formula & space group & theory & result \\
\hline
Mn$_4$N$_3$ & I4/mmm & r²SCAN+DMFT at 600 K, paramagnetic & largest unscreened (instantaneous) local moment along one axis within DMFT 3.61 μB; largest long-lived local moment of the paramagnet along a single axis from dynamical mean-field theory 3.36 μB; DMFT spectral gap in the paramagnetic state 0.0 eV \\
bilayer ruthenate Ca$_3$Ru$_2$O$_7$ & - & r²SCAN+DMFT at 600 K, paramagnetic & largest unscreened (instantaneous) local moment along one axis within DMFT 1.92 μB; largest long-lived local moment of the paramagnet along a single axis from dynamical mean-field theory 1.39 μB; DMFT spectral gap in the paramagnetic state 0.0 eV \\
Cu$_2$Mn$_3$O$_8$ & C2/m & PBEsol+DMFT at 600 K, paramagnetic & largest unscreened (instantaneous) local moment along one axis within DMFT 3.13 μB; largest long-lived local moment of the paramagnet along a single axis from dynamical mean-field theory 2.94 μB; DMFT spectral gap in the paramagnetic state 1.9 eV \\
CdO$_3$V & Pnma & PBEsol+DMFT at 600 K, paramagnetic & largest unscreened (instantaneous) local moment along one axis within DMFT 1.58 μB; largest long-lived local moment of the paramagnet along a single axis from dynamical mean-field theory 1.00 μB; paramagnetic DFT+DMFT gap 0.9 eV \\